Relaxed structures from a DFT study of the reaction O-Co(C5H5)* + iPrOH → O-Co(OiPr)* + CpH (co-reactant's ligand exchange; following O-H* + CoCp2 → O-Co(C5H5)* + CpH; the grafted Co is bonded to one O and one OH of the surface) on α-cristobalite SiO2(101) with 4.9 single silanols per nm²

They can include metastable forms and reference structures, such as a clean host or a free molecule. Learned potentials proposed many of the starting structures, and made any amorphous part.

A slab (C8CoH28O65Si32, net moment 1 μB), relaxed in r2SCAN+rVV10 with the first 40 atoms held:
134
Lattice="12.8567 0 0 -2.0524 12.6918 0 0 0 25" pbc="T T F"
H 7.08 2.814 6
H 3.353 5.987 6
H -0.375 9.16 6
H 8.755 12.333 6
H 1.73 0.184 6.474
H 10.859 3.357 6.474
H 7.132 6.53 6.474
H 3.405 9.703 6.474
O 5.86 1.102 7.332
O 2.133 4.275 7.332
O 11.262 7.448 7.332
O 7.535 10.621 7.332
Si 6.589 2.542 7.355
Si 2.862 5.715 7.355
Si -0.866 8.888 7.355
Si 8.264 12.061 7.355
Si 2.254 0.294 7.843
O 9.266 0.518 7.774
Si 11.383 3.467 7.843
O 5.539 3.691 7.774
Si 7.656 6.64 7.843
O 1.812 6.864 7.774
Si 3.929 9.813 7.843
O 10.942 10.037 7.774
O 0 2.816 7.898
O 9.129 5.989 7.898
O 5.402 9.162 7.898
O 1.675 12.335 7.898
Si 5.232 0.017 8.345
O 2.383 1.84 8.29
Si 1.505 3.19 8.345
O 11.512 5.013 8.29
Si 10.634 6.363 8.345
O 7.785 8.186 8.29
Si 6.907 9.536 8.345
O 4.058 11.358 8.29
O 7.806 2.577 8.414
O 4.078 5.75 8.414
O 0.351 8.923 8.414
O 9.48 12.096 8.414
Si 10.776 11.237 8.849
Si 9.107 1.72 8.852
O 10.407 2.677 8.864
Si 5.378 4.893 8.855
O 6.681 5.848 8.864
Si 1.649 8.066 8.856
O 2.956 9.016 8.863
O -0.777 12.191 8.865
O 5.253 0.668 9.82
O 1.53 3.82 9.83
O 10.665 7.003 9.824
O 6.925 10.173 9.828
O 10.536 10.652 10.334
O 8.937 1.147 10.356
O 5.193 4.333 10.361
O 1.452 7.499 10.357
O 9.209 5.327 11.224
O 5.499 8.486 11.248
O 1.772 11.645 11.169
Si 4.58 0.378 11.259
O 0.089 2.144 11.253
Si 0.873 3.562 11.275
Si 9.993 6.744 11.259
Si 6.275 9.908 11.274
O 3.564 1.582 11.624
O -0.145 4.77 11.616
O 8.969 7.943 11.601
O 5.247 11.101 11.636
Si 11.074 10.831 11.849
Si 9.413 1.358 11.89
Si 5.661 4.522 11.9
Si 1.923 7.718 11.893
O -0.319 10.193 12.002
O 7.141 3.927 12.145
O 3.395 7.093 12.125
O 10.879 0.747 12.161
O -1.665 12.392 12.246
O 9.519 2.922 12.275
O 5.759 6.081 12.315
O 2.041 9.267 12.301
O 5.767 0.423 12.368
Si 12.439 1.09 12.384
O 2.03 3.575 12.406
Si 8.689 4.301 12.372
O 11.147 6.755 12.394
Si 4.935 7.468 12.385
O 7.442 9.937 12.393
Si 1.203 10.664 12.356
Si -0.38 5.903 12.749
Si 8.758 9.067 12.748
Si 5.035 12.267 12.734
O 8.35 0.577 12.83
Si 3.351 2.708 12.768
O 4.626 3.706 12.838
O 0.879 6.911 12.843
O 10.039 10.052 12.832
O 1.398 11.458 13.706
O 8.921 5.002 13.83
O 5.124 8.187 13.842
O -0.16 1.744 13.856
H 0.757 1.703 14.164
O 3.017 2.034 14.207
H 9.832 4.97 14.156
O -0.729 5.193 14.176
H 6.029 8.194 14.182
O 8.424 8.346 14.171
H 4.724 10.635 14.229
O 4.784 11.599 14.212
H -0.329 4.334 14.349
H 8.738 7.442 14.288
H 3.518 1.247 14.481
H -1.47 10.393 14.974
H 3.256 12.304 14.98
H 0.504 8.573 15.144
Co 1.124 11.256 15.51
H 6.809 1.495 15.629
O 2.546 12.641 15.572
H 5.337 2.48 15.748
C -0.702 10.374 15.732
C 0.35 9.395 15.828
C 5.984 1.786 16.285
C 5.215 0.563 16.742
C -0.536 11.309 16.785
C 1.166 9.724 16.934
H 4.887 11.974 16.862
H -1.156 12.169 16.984
H 6.408 2.304 17.146
H 2.043 9.189 17.264
H 4.362 0.858 17.356
C 0.647 10.94 17.486
C 4.028 12.252 17.475
H 3.463 11.351 17.716
H 1.076 11.484 18.315
H 4.399 12.689 18.404

A slab (C8CoH28O65Si32, net moment 1 μB), relaxed in r2SCAN+rVV10 with the first 40 atoms held:
134
Lattice="12.8567 0 0 -2.0524 12.6918 0 0 0 25" pbc="T T F"
H 7.08 2.814 6
H 3.353 5.987 6
H -0.375 9.16 6
H 8.755 12.333 6
H 1.73 0.184 6.474
H 10.859 3.357 6.474
H 7.132 6.53 6.474
H 3.405 9.703 6.474
O 5.86 1.102 7.332
O 2.133 4.275 7.332
O 11.262 7.448 7.332
O 7.535 10.621 7.332
Si 6.589 2.542 7.355
Si 2.862 5.715 7.355
Si -0.866 8.888 7.355
Si 8.264 12.061 7.355
Si 2.254 0.294 7.843
O 9.266 0.518 7.774
Si 11.383 3.467 7.843
O 5.539 3.691 7.774
Si 7.656 6.64 7.843
O 1.812 6.864 7.774
Si 3.929 9.813 7.843
O 10.942 10.037 7.774
O 0 2.816 7.898
O 9.129 5.989 7.898
O 5.402 9.162 7.898
O 1.675 12.335 7.898
Si 5.232 0.017 8.345
O 2.383 1.84 8.29
Si 1.505 3.19 8.345
O 11.512 5.013 8.29
Si 10.634 6.363 8.345
O 7.785 8.186 8.29
Si 6.907 9.536 8.345
O 4.058 11.358 8.29
O 7.806 2.577 8.414
O 4.078 5.75 8.414
O 0.351 8.923 8.414
O 9.48 12.096 8.414
Si 10.775 11.238 8.847
Si 9.106 1.719 8.853
O 10.407 2.676 8.864
Si 5.377 4.892 8.858
O 6.681 5.846 8.864
Si 1.65 8.068 8.86
O 2.958 9.016 8.862
O -0.777 12.19 8.866
O 5.283 0.659 9.82
O 1.528 3.816 9.832
O 10.657 6.997 9.827
O 6.933 10.172 9.825
O 10.518 10.657 10.331
O 8.928 1.147 10.356
O 5.183 4.339 10.367
O 1.455 7.534 10.374
Si 4.587 0.379 11.246
O 9.196 5.328 11.236
O 5.5 8.483 11.241
O 1.762 11.655 11.17
O 0.062 2.157 11.254
Si 0.867 3.564 11.278
Si 9.983 6.744 11.264
Si 6.269 9.91 11.264
O 3.57 1.595 11.555
O -0.135 4.786 11.618
O 8.962 7.947 11.604
O 5.235 11.104 11.602
Si 11.052 10.844 11.845
Si 9.389 1.355 11.895
Si 5.633 4.52 11.914
Si 1.907 7.759 11.918
O -0.336 10.213 11.983
O 10.858 0.751 12.169
O 7.118 3.938 12.158
O 3.381 7.144 12.161
O -1.686 12.405 12.243
O 9.488 2.919 12.283
O 5.719 6.08 12.335
O 5.747 0.406 12.382
Si 12.415 1.101 12.384
O 2.021 3.554 12.412
Si 8.667 4.304 12.384
O 11.138 6.759 12.398
Si 4.931 7.486 12.395
O 2.01 9.306 12.35
O 7.43 9.946 12.391
Si 1.171 10.704 12.367
Si 3.342 2.671 12.744
Si 8.745 9.075 12.747
Si 5.018 12.245 12.728
O 8.329 0.561 12.828
O 4.598 3.692 12.844
Si -0.384 5.913 12.753
O 10.027 10.058 12.832
O 0.862 6.936 12.851
O 1.307 11.536 13.714
O 8.905 5.002 13.841
O 5.16 8.225 13.838
O -0.181 1.751 13.858
H 3.265 0.928 14.136
O 3.034 1.874 14.128
H 0.739 1.717 14.16
H 9.814 4.965 14.169
O -0.728 5.196 14.178
H 6.069 8.201 14.17
O 8.397 8.36 14.17
H 4.839 10.543 14.157
O 4.78 11.51 14.175
H -0.34 4.331 14.341
H 8.743 7.472 14.314
H -0.57 8.933 14.295
H 3.248 11.889 15.134
C -0.36 9.418 15.237
H -1.787 11.15 15.204
Co 0.993 10.927 15.448
C -1.014 10.605 15.724
O 2.579 11.995 15.844
H 1.259 8.152 16.114
C 0.605 9.007 16.193
H 6.895 0.671 16.356
H 4.966 10.874 16.732
H 5.459 1.571 16.88
C -0.431 10.947 16.962
C 6.104 0.723 17.108
C 3.256 12.126 17.12
C 0.599 9.982 17.225
H 3.528 9.989 17.274
C 4.107 10.904 17.404
H -0.679 11.797 17.578
H 2.438 12.195 17.841
H 6.573 0.887 18.08
H 1.259 9.995 18.081
H 4.483 10.935 18.429

A slab (C8CoH28O65Si32, net moment 1 μB), relaxed in r2SCAN+rVV10 with the first 40 atoms held:
134
Lattice="12.8567 0 0 -2.0524 12.6918 0 0 0 25" pbc="T T F"
H 7.08 2.814 6
H 3.353 5.987 6
H -0.375 9.16 6
H 8.755 12.333 6
H 1.73 0.184 6.474
H 10.859 3.357 6.474
H 7.132 6.53 6.474
H 3.405 9.703 6.474
O 5.86 1.102 7.332
O 2.133 4.275 7.332
O 11.262 7.448 7.332
O 7.535 10.621 7.332
Si 6.589 2.542 7.355
Si 2.862 5.715 7.355
Si -0.866 8.888 7.355
Si 8.264 12.061 7.355
Si 2.254 0.294 7.843
O 9.266 0.518 7.774
Si 11.383 3.467 7.843
O 5.539 3.691 7.774
Si 7.656 6.64 7.843
O 1.812 6.864 7.774
Si 3.929 9.813 7.843
O 10.942 10.037 7.774
O 0 2.816 7.898
O 9.129 5.989 7.898
O 5.402 9.162 7.898
O 1.675 12.335 7.898
Si 5.232 0.017 8.345
O 2.383 1.84 8.29
Si 1.505 3.19 8.345
O 11.512 5.013 8.29
Si 10.634 6.363 8.345
O 7.785 8.186 8.29
Si 6.907 9.536 8.345
O 4.058 11.358 8.29
O 7.806 2.577 8.414
O 4.078 5.75 8.414
O 0.351 8.923 8.414
O 9.48 12.096 8.414
Si 10.775 11.237 8.85
Si 9.107 1.72 8.852
O 10.407 2.677 8.864
Si 5.377 4.892 8.856
O 6.681 5.847 8.864
Si 1.65 8.067 8.856
O 2.957 9.016 8.863
O -0.777 12.189 8.865
O 5.274 0.659 9.821
O 1.531 3.818 9.832
O 10.665 7.001 9.825
O 6.922 10.172 9.828
O 10.522 10.655 10.334
O 8.932 1.149 10.355
O 5.188 4.335 10.363
O 1.454 7.512 10.362
O 0.082 2.144 11.249
O 9.207 5.325 11.223
O 1.767 11.648 11.17
Si 4.588 0.373 11.253
Si 0.874 3.558 11.278
Si 9.992 6.742 11.26
O 5.503 8.482 11.253
Si 6.276 9.906 11.276
O 3.572 1.586 11.583
O -0.137 4.772 11.62
O 8.967 7.94 11.6
O 5.244 11.095 11.643
Si 11.063 10.832 11.849
Si 9.405 1.359 11.89
Si 5.649 4.518 11.906
Si 1.915 7.735 11.9
O -0.327 10.195 11.978
O 7.133 3.931 12.146
O 3.387 7.115 12.143
O 10.871 0.748 12.157
O -1.674 12.393 12.245
O 9.51 2.923 12.278
O 5.74 6.077 12.326
O 2.027 9.283 12.32
O 5.757 0.408 12.379
Si 12.43 1.091 12.381
O 2.03 3.559 12.41
Si 8.681 4.303 12.373
O 11.146 6.753 12.395
Si 4.933 7.472 12.393
O 7.445 9.937 12.394
Si 1.183 10.679 12.359
Si 8.758 9.062 12.75
Si 5.033 12.262 12.742
O 8.343 0.577 12.828
Si 3.352 2.683 12.752
O 4.616 3.694 12.839
Si -0.381 5.904 12.752
O 0.873 6.919 12.843
O 10.041 10.043 12.837
O 1.328 11.488 13.714
O 8.912 5.008 13.829
O 5.132 8.193 13.849
O -0.172 1.75 13.852
H 0.743 1.7 14.164
O 3.038 1.937 14.162
H 9.821 4.973 14.159
O -0.728 5.192 14.178
H 6.039 8.192 14.185
O 8.419 8.335 14.169
H 4.765 10.62 14.235
O 4.802 11.586 14.221
H 3.395 1.039 14.279
H -0.339 4.327 14.345
H 8.719 7.425 14.274
H -0.489 9.041 14.532
H 2 8.167 15.11
H 3.358 12.191 15.09
C 0.085 9.301 15.41
Co 1.344 10.907 15.475
C 1.406 8.832 15.717
O 2.596 12.448 15.656
H 5.825 1.251 16.383
C -0.343 10.172 16.457
H -1.293 10.681 16.511
H 3.473 1.847 16.729
C 5.147 0.498 16.803
C 1.812 9.459 16.908
H 4.65 11.752 17.222
C 3.964 1.186 17.442
H 2.773 9.346 17.385
C 0.734 10.3 17.364
C 3.861 12.29 17.749
H 3.241 0.445 17.788
H 3.192 11.566 18.217
H 4.293 1.774 18.299
H 0.742 10.903 18.259
H 6.376 0.196 18.536

A slab (C8CoH28O65Si32, net moment 3 μB), relaxed in r2SCAN+rVV10 with the first 40 atoms held:
134
Lattice="12.8567 0 0 -2.0524 12.6918 0 0 0 25" pbc="T T F"
H 7.08 2.814 6
H 3.353 5.987 6
H -0.375 9.16 6
H 8.755 12.333 6
H 1.73 0.184 6.474
H 10.859 3.357 6.474
H 7.132 6.53 6.474
H 3.405 9.703 6.474
O 5.86 1.102 7.332
O 2.133 4.275 7.332
O 11.262 7.448 7.332
O 7.535 10.621 7.332
Si 6.589 2.542 7.355
Si 2.862 5.715 7.355
Si -0.866 8.888 7.355
Si 8.264 12.061 7.355
Si 2.254 0.294 7.843
O 9.266 0.518 7.774
Si 11.383 3.467 7.843
O 5.539 3.691 7.774
Si 7.656 6.64 7.843
O 1.812 6.864 7.774
Si 3.929 9.813 7.843
O 10.942 10.037 7.774
O 0 2.816 7.898
O 9.129 5.989 7.898
O 5.402 9.162 7.898
O 1.675 12.335 7.898
Si 5.232 0.017 8.345
O 2.383 1.84 8.29
Si 1.505 3.19 8.345
O 11.512 5.013 8.29
Si 10.634 6.363 8.345
O 7.785 8.186 8.29
Si 6.907 9.536 8.345
O 4.058 11.358 8.29
O 7.806 2.577 8.414
O 4.078 5.75 8.414
O 0.351 8.923 8.414
O 9.48 12.096 8.414
Si 10.774 11.236 8.85
Si 9.108 1.72 8.85
O 10.408 2.678 8.864
Si 5.378 4.893 8.854
O 6.68 5.848 8.864
Si 1.65 8.066 8.857
O 2.956 9.017 8.863
O -0.777 12.188 8.865
O 5.255 0.648 9.83
O 1.534 3.822 9.829
O 10.666 7.007 9.822
O 6.926 10.176 9.826
O 10.511 10.652 10.329
O 8.941 1.148 10.354
O 5.197 4.328 10.359
O 1.462 7.501 10.361
O 9.211 5.329 11.216
O 5.493 8.497 11.245
O 1.762 11.659 11.233
Si 4.587 0.382 11.276
O 0.11 2.135 11.251
Si 0.882 3.559 11.277
Si 9.995 6.746 11.257
Si 6.278 9.913 11.273
O 3.588 1.603 11.625
O -0.144 4.761 11.619
O 8.966 7.939 11.602
O 5.255 11.11 11.637
Si 11.064 10.817 11.842
Si 9.43 1.366 11.883
Si 5.671 4.527 11.895
Si 1.926 7.72 11.9
O -0.33 10.165 11.942
O 7.149 3.927 12.142
O 3.4 7.101 12.143
O 10.893 0.75 12.15
O -1.657 12.378 12.236
O 9.534 2.93 12.266
O 5.773 6.09 12.295
O 2.037 9.269 12.313
O 5.772 0.417 12.389
Si 12.455 1.079 12.379
O 2.04 3.582 12.407
Si 8.697 4.304 12.367
O 11.151 6.753 12.389
Si 4.945 7.472 12.382
O 7.442 9.935 12.394
Si 1.164 10.647 12.376
Si -0.379 5.899 12.747
Si 5.058 12.277 12.734
O 8.364 0.594 12.825
Si 3.364 2.723 12.773
O 4.636 3.726 12.844
O 0.885 6.901 12.84
Si 8.757 9.063 12.751
O 10.038 10.043 12.834
O 8.928 5.003 13.825
O 5.152 8.178 13.844
O 1.228 11.377 13.776
O -0.146 1.734 13.85
H 0.766 1.675 14.17
O 3.04 2.042 14.209
H 9.839 4.97 14.152
O -0.735 5.197 14.176
H 6.064 8.192 14.167
O 8.408 8.336 14.168
O 4.843 11.624 14.225
H 8.724 7.432 14.282
H 4.748 10.664 14.266
H -0.321 4.349 14.366
H 3.588 1.294 14.506
H 3.482 12.51 14.995
H 0.296 8.301 15.269
H 2.976 8.292 15.32
O 4.776 0.133 15.537
H 5.823 2.587 15.497
Co 1.676 10.975 15.521
H 7.139 1.401 15.631
C 0.916 8.858 15.956
C 2.329 8.866 15.966
C 6.318 1.88 16.168
C 5.324 0.857 16.679
H 3.667 2.224 16.788
C 0.457 9.785 16.926
H 6.745 2.439 17.002
C 2.756 9.78 16.967
H -0.575 10.008 17.148
H 3.781 9.986 17.238
H 5.828 0.122 17.318
C 4.156 1.474 17.412
C 1.594 10.348 17.569
H 3.422 0.713 17.681
H 4.505 1.954 18.327
H 1.578 11.045 18.394

A slab (C5CoH20O64Si32, net moment 3 μB), relaxed in r2SCAN+rVV10 with the first 40 atoms held:
122
Lattice="12.8567 0 0 -2.0524 12.6918 0 0 0 25" pbc="T T F"
H 7.08 2.814 6
H 3.353 5.987 6
H -0.375 9.16 6
H 8.755 12.333 6
H 1.73 0.184 6.474
H 10.859 3.357 6.474
H 7.132 6.53 6.474
H 3.405 9.703 6.474
O 5.86 1.102 7.332
O 2.133 4.275 7.332
O 11.262 7.448 7.332
O 7.535 10.621 7.332
Si 6.589 2.542 7.355
Si 2.862 5.715 7.355
Si -0.866 8.888 7.355
Si 8.264 12.061 7.355
Si 2.254 0.294 7.843
O 9.266 0.518 7.774
Si 11.383 3.467 7.843
O 5.539 3.691 7.774
Si 7.656 6.64 7.843
O 1.812 6.864 7.774
Si 3.929 9.813 7.843
O 10.942 10.037 7.774
O 0 2.816 7.898
O 9.129 5.989 7.898
O 5.402 9.162 7.898
O 1.675 12.335 7.898
Si 5.232 0.017 8.345
O 2.383 1.84 8.29
Si 1.505 3.19 8.345
O 11.512 5.013 8.29
Si 10.634 6.363 8.345
O 7.785 8.186 8.29
Si 6.907 9.536 8.345
O 4.058 11.358 8.29
O 7.806 2.577 8.414
O 4.078 5.75 8.414
O 0.351 8.923 8.414
O 9.48 12.096 8.414
Si 9.106 1.72 8.851
O 10.407 2.676 8.864
Si 5.376 4.89 8.855
O 6.678 5.847 8.864
Si 1.651 8.067 8.859
O 2.957 9.018 8.862
Si 10.779 11.238 8.853
O -0.777 12.194 8.863
O 5.277 0.674 9.811
O 1.521 3.824 9.829
O 10.648 7.002 9.825
O 6.91 10.17 9.831
O 5.18 4.302 10.348
O 10.568 10.665 10.348
O 8.921 1.148 10.353
O 1.47 7.526 10.373
O 1.713 11.692 11.144
Si 4.544 0.413 11.218
O 9.149 5.371 11.24
O 0.017 2.205 11.252
Si 0.843 3.6 11.272
Si 9.959 6.775 11.26
O 5.452 8.526 11.278
Si 6.239 9.939 11.275
O 3.531 1.633 11.512
O -0.141 4.839 11.598
O 8.955 7.999 11.584
O 5.226 11.156 11.61
Si 9.379 1.382 11.888
Si 5.622 4.508 11.893
Si 1.906 7.771 11.918
Si 11.056 10.887 11.878
O -0.333 10.282 12.11
O 10.837 0.769 12.18
O 9.487 2.95 12.25
O 7.104 3.927 12.161
O 3.368 7.149 12.21
O -1.696 12.459 12.237
O 5.716 6.077 12.254
O 2.023 9.331 12.302
O 5.698 0.45 12.363
Si 12.391 1.145 12.387
O 1.993 3.58 12.412
Si 8.648 4.324 12.379
O 11.109 6.783 12.398
Si 4.929 7.476 12.41
O 7.401 9.978 12.403
Si 1.204 10.737 12.38
Si 3.313 2.689 12.723
Si -0.403 5.951 12.747
Si 8.73 9.114 12.739
Si 4.978 12.318 12.704
O 8.305 0.606 12.826
O 4.576 3.701 12.83
O 9.998 10.111 12.835
O 0.838 6.98 12.851
O 1.484 11.538 13.731
O 8.888 5.003 13.842
O -0.212 1.805 13.855
O 5.219 8.115 13.88
H 3.226 0.909 14.069
O 3.01 1.859 14.088
H 0.699 1.752 14.176
H 9.797 4.962 14.171
O -0.745 5.218 14.163
H 6.146 8.096 14.159
O 8.379 8.38 14.153
O 4.645 11.617 14.169
H -0.343 4.358 14.329
H 8.767 7.513 14.313
H 5.274 10.951 14.474
Co 2.723 10.985 15.035
H 2.595 8.041 15.472
C 2.586 8.973 16.018
H 0.417 9.445 16.181
H 4.754 9.367 16.324
C 1.44 9.703 16.413
C 3.731 9.689 16.453
C 1.867 10.891 17.06
C 3.29 10.884 17.097
H 1.228 11.663 17.46
H 3.918 11.633 17.554

A slab (C5CoH20O64Si32, net moment 3 μB), relaxed in r2SCAN+rVV10 with the first 40 atoms held:
122
Lattice="12.8567 0 0 -2.0524 12.6918 0 0 0 25" pbc="T T F"
H 7.08 2.814 6
H 3.353 5.987 6
H -0.375 9.16 6
H 8.755 12.333 6
H 1.73 0.184 6.474
H 10.859 3.357 6.474
H 7.132 6.53 6.474
H 3.405 9.703 6.474
O 5.86 1.102 7.332
O 2.133 4.275 7.332
O 11.262 7.448 7.332
O 7.535 10.621 7.332
Si 6.589 2.542 7.355
Si 2.862 5.715 7.355
Si -0.866 8.888 7.355
Si 8.264 12.061 7.355
Si 2.254 0.294 7.843
O 9.266 0.518 7.774
Si 11.383 3.467 7.843
O 5.539 3.691 7.774
Si 7.656 6.64 7.843
O 1.812 6.864 7.774
Si 3.929 9.813 7.843
O 10.942 10.037 7.774
O 0 2.816 7.898
O 9.129 5.989 7.898
O 5.402 9.162 7.898
O 1.675 12.335 7.898
Si 5.232 0.017 8.345
O 2.383 1.84 8.29
Si 1.505 3.19 8.345
O 11.512 5.013 8.29
Si 10.634 6.363 8.345
O 7.785 8.186 8.29
Si 6.907 9.536 8.345
O 4.058 11.358 8.29
O 7.806 2.577 8.414
O 4.078 5.75 8.414
O 0.351 8.923 8.414
O 9.48 12.096 8.414
Si 9.106 1.72 8.851
O 10.407 2.676 8.864
Si 5.376 4.89 8.855
O 6.678 5.847 8.864
Si 1.651 8.067 8.859
O 2.956 9.018 8.862
Si 10.779 11.238 8.853
O -0.777 12.194 8.863
O 5.277 0.674 9.811
O 1.521 3.825 9.829
O 10.648 7.003 9.825
O 6.91 10.17 9.831
O 5.181 4.302 10.348
O 10.568 10.665 10.348
O 8.921 1.147 10.353
O 1.47 7.524 10.372
O 1.714 11.692 11.145
Si 4.545 0.413 11.219
O 9.15 5.371 11.239
O 0.02 2.203 11.252
Si 0.844 3.599 11.272
Si 9.96 6.775 11.26
O 5.452 8.526 11.279
Si 6.24 9.939 11.275
O 3.532 1.633 11.514
O -0.142 4.836 11.599
O 8.956 7.999 11.584
O 5.228 11.157 11.611
Si 9.38 1.382 11.888
Si 5.623 4.509 11.893
Si 1.907 7.769 11.917
Si 11.057 10.886 11.878
O -0.332 10.28 12.109
O 10.838 0.768 12.179
O 9.489 2.95 12.249
O 7.105 3.927 12.16
O 3.369 7.147 12.208
O -1.695 12.458 12.237
O 5.718 6.078 12.254
O 2.025 9.329 12.299
O 5.699 0.451 12.363
Si 12.392 1.143 12.387
O 1.994 3.581 12.412
Si 8.649 4.323 12.378
O 11.11 6.783 12.398
Si 4.93 7.476 12.41
O 7.403 9.978 12.403
Si 1.205 10.735 12.379
Si 3.314 2.691 12.723
Si -0.403 5.95 12.747
Si 8.731 9.114 12.739
Si 4.979 12.319 12.705
O 8.306 0.606 12.827
O 4.577 3.702 12.83
O 0.839 6.979 12.849
O 9.999 10.11 12.835
O 1.485 11.533 13.732
O 8.889 5.003 13.841
O -0.211 1.804 13.855
O 5.217 8.114 13.881
H 3.229 0.913 14.072
O 3.01 1.862 14.09
H 0.7 1.752 14.176
H 9.797 4.961 14.171
O -0.745 5.219 14.164
H 6.144 8.095 14.161
O 8.379 8.38 14.153
O 4.647 11.618 14.17
H -0.342 4.361 14.333
H 8.768 7.513 14.314
H 5.276 10.953 14.475
Co 2.723 10.983 15.038
H 2.657 8.033 15.49
C 2.621 8.967 16.03
H 0.441 9.395 16.161
H 4.776 9.407 16.361
C 1.455 9.676 16.406
C 3.745 9.709 16.475
C 1.851 10.877 17.052
C 3.273 10.897 17.107
H 1.19 11.638 17.439
H 3.879 11.66 17.57

A slab (C3CoH22O65Si32, net moment 1 μB), relaxed in r2SCAN+rVV10 with the first 40 atoms held:
123
Lattice="12.8567 0 0 -2.0524 12.6918 0 0 0 25" pbc="T T F"
H 7.08 2.814 6
H 3.353 5.987 6
H -0.375 9.16 6
H 8.755 12.333 6
H 1.73 0.184 6.474
H 10.859 3.357 6.474
H 7.132 6.53 6.474
H 3.405 9.703 6.474
O 5.86 1.102 7.332
O 2.133 4.275 7.332
O 11.262 7.448 7.332
O 7.535 10.621 7.332
Si 6.589 2.542 7.355
Si 2.862 5.715 7.355
Si -0.866 8.888 7.355
Si 8.264 12.061 7.355
Si 2.254 0.294 7.843
O 9.266 0.518 7.774
Si 11.383 3.467 7.843
O 5.539 3.691 7.774
Si 7.656 6.64 7.843
O 1.812 6.864 7.774
Si 3.929 9.813 7.843
O 10.942 10.037 7.774
O 0 2.816 7.898
O 9.129 5.989 7.898
O 5.402 9.162 7.898
O 1.675 12.335 7.898
Si 5.232 0.017 8.345
O 2.383 1.84 8.29
Si 1.505 3.19 8.345
O 11.512 5.013 8.29
Si 10.634 6.363 8.345
O 7.785 8.186 8.29
Si 6.907 9.536 8.345
O 4.058 11.358 8.29
O 7.806 2.577 8.414
O 4.078 5.75 8.414
O 0.351 8.923 8.414
O 9.48 12.096 8.414
Si 9.107 1.721 8.847
O 10.408 2.676 8.864
Si 5.374 4.889 8.853
O 6.679 5.844 8.865
Si 1.651 8.065 8.855
O 2.953 9.022 8.863
Si 10.778 11.238 8.852
O -0.774 12.192 8.863
O 5.285 0.657 9.825
O 1.541 3.84 9.819
O 10.633 6.997 9.831
O 6.914 10.168 9.83
O 8.931 1.14 10.346
O 5.161 4.291 10.338
O 10.563 10.679 10.35
O 1.471 7.493 10.356
Si 4.584 0.396 11.247
O 0.082 2.184 11.224
O 1.756 11.675 11.196
Si 0.873 3.598 11.261
O 9.173 5.387 11.301
Si 9.984 6.789 11.295
O 5.483 8.512 11.294
Si 6.279 9.916 11.287
O 3.571 1.605 11.576
O -0.136 4.807 11.6
O 8.998 8.019 11.643
O 5.259 11.135 11.634
Si 9.433 1.39 11.864
Si 5.655 4.49 11.869
Si 1.944 7.709 11.893
Si 11.077 10.89 11.872
O 10.89 0.763 12.133
O 7.125 3.856 12.07
O -0.317 10.247 12.058
O 9.535 2.953 12.223
O 5.778 6.054 12.228
O 3.413 7.097 12.154
O -1.632 12.459 12.24
O 2.047 9.276 12.272
O 5.74 0.406 12.399
Si 12.44 1.14 12.364
O 2.032 3.592 12.391
Si 8.645 4.298 12.383
O 11.166 6.778 12.399
Si 4.973 7.439 12.414
O 7.443 9.982 12.401
Si 1.212 10.666 12.36
Si 3.344 2.712 12.739
Si 5.059 12.318 12.702
O 8.371 0.609 12.82
O 4.616 3.703 12.835
Si -0.369 5.921 12.758
O 0.892 6.931 12.846
Si 8.778 9.142 12.8
O 10.042 10.145 12.86
O -0.195 1.828 13.826
O 1.45 11.383 13.786
O 8.732 4.887 13.887
O 5.337 7.995 13.882
O 3.007 1.94 14.135
H 3.245 1.003 14.175
H 0.71 1.799 14.165
O -0.658 5.191 14.18
H 9.589 5.176 14.218
O 4.785 11.655 14.214
H -0.433 4.257 14.254
O 8.584 8.496 14.267
H 7.734 8.067 14.422
H 4.727 8.588 14.403
H 5.486 11.111 14.596
Co 2.966 10.887 14.659
H 2.747 7.641 15.169
O 3.739 9.431 15.352
H 1.029 9.375 15.608
C 2.941 8.395 15.946
C 1.613 8.95 16.43
H 4.699 7.382 16.677
H 1.012 8.156 16.875
C 3.751 7.76 17.062
H 1.776 9.722 17.187
H 3.2 6.927 17.501
H 3.956 8.496 17.842
